Calculations on As incorporated on the S sublattice (site 2 of 2) in S4 Se1 Sr5 (C2/m) (1 out of 12) with HSE06 yield a computed largest energy gap near the Fermi level of 1.548 eV, a computed HOMO-LUMO gap of 1.148 eV and a total spin magnetic moment of the cell of 1 μB.